{"formula": "Ni5GaP", "sg": "P4/mmm", "case": "+0.8% biaxial strain in the (100) plane", "xc": "SCAN+rVV10", "computed energy band gap [eV]": 0.00}
{"formula": "anti-CdI2-type Ti2O", "sg": "P-3m1", "xc": "HSE06", "computed energy band gap [eV]": 0.00}